Calculated properties

ZnZr4S8 [R-3m]; r2SCAN; mean Bader charge (Zn) 1.02 e; mean Bader charge (Zr) 2.07 e; mean Bader charge (S) -1.16 e
orthorhombic MnAlF<sub>5</sub> [No. 63]; r2SCAN+U; mean Bader charge (Mn) 1.69 e; mean Bader charge (Al) 2.65 e; mean Bader charge (F) -0.87 e
GdIrCu [Imma]; r2SCAN; mean Bader charge (Gd) 1.45 e; mean Bader charge (Ir) -1.26 e; mean Bader charge (Cu) -0.19 e
tetragonal VFe<sub>3</sub>Ni<sub>4</sub> [No. 139]; r2SCAN; mean Bader charge (V) 1.05 e; mean Bader charge (Fe) 0.23 e; mean Bader charge (Ni) -0.43 e
BaSrZrO4 [I4mm]; r2SCAN; mean Bader charge (Ba) 1.53 e; mean Bader charge (Sr) 1.61 e; mean Bader charge (Zr) 2.62 e; mean Bader charge (O) -1.44 e
orthorhombic Au<sub>3</sub>In<sub>2</sub>Ge [No. 36]; r2SCAN; mean Bader charge (Au) -0.67 e; mean Bader charge (In) 0.76 e; mean Bader charge (Ge) 0.48 e
V5Co [Cmmm]; r2SCAN; mean Bader charge (V) 0.24 e; mean Bader charge (Co) -1.18 e
tetragonal HfVNi<sub>2</sub>Cu<sub>2</sub>Al<sub>2</sub> [No. 115]; r2SCAN; mean Bader charge (Hf) 1.49 e; mean Bader charge (V) 1.05 e; mean Bader charge (Ni) -1.50 e; mean Bader charge (Cu) -1.11 e; mean Bader charge (Al) 1.35 e
monoclinic Y<sub>2</sub>Sc<sub>2</sub>C<sub>2</sub>N [No. 12]; r2SCAN; mean Bader charge (Y) 1.78 e; mean Bader charge (Sc) 1.52 e; mean Bader charge (C) -2.29 e; mean Bader charge (N) -2.04 e
tetragonal TlBiPa<sub>2</sub>O<sub>8</sub> [No. 82]; r2SCAN; mean Bader charge (Tl) 1.68 e; mean Bader charge (Bi) 2.07 e; mean Bader charge (Pa) 3.00 e; mean Bader charge (O) -1.22 e
triclinic potassium amidozincate [No. 2]; r2SCAN; mean Bader charge (K) 0.84 e; mean Bader charge (Zn) 1.10 e; mean Bader charge (N) -1.29 e; mean Bader charge (H) 0.30 e
tetragonal ordered HfIn<sub>0.5</sub>Al<sub>0.5</sub> [No. 123]; r2SCAN; mean Bader charge (Hf) 0.69 e; mean Bader charge (In) -0.74 e; mean Bader charge (Al) -0.64 e
Mg3Rh2Pd [Cmmm]; r2SCAN; mean Bader charge (Mg) 1.58 e; mean Bader charge (Rh) -1.67 e; mean Bader charge (Pd) -1.42 e
monoclinic Tl<sub>2</sub>BaSn<sub>2</sub>S<sub>4</sub> [No. 12]; r2SCAN+rVV10; mean Bader charge (Tl) 0.52 e; mean Bader charge (Ba) 1.45 e; mean Bader charge (Sn) 0.90 e; mean Bader charge (S) -1.08 e
triclinic AgInCr<sub>2</sub>O<sub>8</sub>·2H<sub>2</sub>O [No. 2]; r2SCAN; mean Bader charge (Ag) 0.83 e; mean Bader charge (In) 2.11 e; mean Bader charge (Cr) 2.20 e; mean Bader charge (O) -1.00 e; mean Bader charge (H) 0.66 e
orthorhombic Ba<sub>2</sub>RhPdBi<sub>4</sub> [No. 38]; r2SCAN+rVV10; mean Bader charge (Ba) 1.28 e; mean Bader charge (Rh) -0.72 e; mean Bader charge (Pd) -0.67 e; mean Bader charge (Bi) -0.29 e
TiIrO4 [Pc]; r2SCAN; mean Bader charge (Ti) 2.35 e; mean Bader charge (Ir) 1.85 e; mean Bader charge (O) -1.05 e
cubic LiTl<sub>2</sub>GaF<sub>6</sub> [No. 225]; r2SCAN; mean Bader charge (Li) 0.94 e; mean Bader charge (Tl) 0.89 e; mean Bader charge (Ga) 2.18 e; mean Bader charge (F) -0.81 e
tetragonal YPt<sub>2</sub>Al<sub>2</sub> [No. 139]; r2SCAN; mean Bader charge (Y) 1.86 e; mean Bader charge (Pt) -2.91 e; mean Bader charge (Al) 1.98 e
triclinic C<sub>12</sub>H<sub>24</sub>Ca<sub>2</sub>N<sub>6</sub>NiO<sub>24</sub> [No. 2]; r2SCAN+U+rVV10; mean Bader charge (Ca) 1.66 e; mean Bader charge (Ni) 1.35 e; mean Bader charge (C) 0.98 e; mean Bader charge (O) -1.09 e; mean Bader charge (N) -0.57 e; mean Bader charge (H) 0.55 e
triclinic C<sub>20</sub>H<sub>12</sub>ClO<sub>2</sub>PS [No. 2]; r2SCAN+rVV10; mean Bader charge (C) 0.02 e; mean Bader charge (H) 0.06 e; mean Bader charge (P) 1.98 e; mean Bader charge (O) -1.37 e; mean Bader charge (S) 0.14 e; mean Bader charge (Cl) -0.56 e
monoclinic Nb<sub>3</sub>WB<sub>4</sub> [No. 6]; r2SCAN; mean Bader charge (Nb) 1.17 e; mean Bader charge (W) 0.60 e; mean Bader charge (B) -1.03 e
triclinic AgCuF<sub>3</sub> [No. 2]; r2SCAN; mean Bader charge (Ag) 0.81 e; mean Bader charge (Cu) 1.40 e; mean Bader charge (F) -0.74 e
orthorhombic CuRhO<sub>3</sub> [No. 65]; r2SCAN+U; mean Bader charge (Cu) 1.21 e; mean Bader charge (Rh) 1.60 e; mean Bader charge (O) -0.93 e
cubic AgSe<sub>2</sub> [No. 205]; r2SCAN; mean Bader charge (Ag) 0.41 e; mean Bader charge (Se) -0.21 e
ferroelectric perovskite cadmium titanium oxide [No. 33]; r2SCAN; mean Bader charge (Cd) 1.36 e; mean Bader charge (Ti) 2.35 e; mean Bader charge (O) -1.24 e
monoclinic Pt<sub>2</sub>Ag<sub>3</sub>Au<sub>2</sub> [No. 12]; r2SCAN; mean Bader charge (Pt) -0.24 e; mean Bader charge (Ag) 0.25 e; mean Bader charge (Au) -0.14 e
Sr2Pt3AgZn4 [P-4m2]; r2SCAN; mean Bader charge (Sr) 1.44 e; mean Bader charge (Pt) -1.25 e; mean Bader charge (Ag) -0.27 e; mean Bader charge (Zn) 0.29 e
Sr2PtGaN [P21/m]; r2SCAN; mean Bader charge (Sr) 1.42 e; mean Bader charge (Pt) -1.62 e; mean Bader charge (Ga) 0.56 e; mean Bader charge (N) -1.78 e
tetragonal Ni<sub>6</sub>RhPd [No. 123]; r2SCAN; mean Bader charge (Ni) 0.12 e; mean Bader charge (Rh) -0.32 e; mean Bader charge (Pd) -0.40 e
orthorhombic NaLi<sub>2</sub>RuH<sub>5</sub> [No. 71]; r2SCAN; mean Bader charge (Na) 0.84 e; mean Bader charge (Li) 0.88 e; mean Bader charge (Ru) 0.09 e; mean Bader charge (H) -0.54 e
CuAu3Zn2 [Cmmm]; r2SCAN; mean Bader charge (Cu) 0.35 e; mean Bader charge (Au) -0.55 e; mean Bader charge (Zn) 0.64 e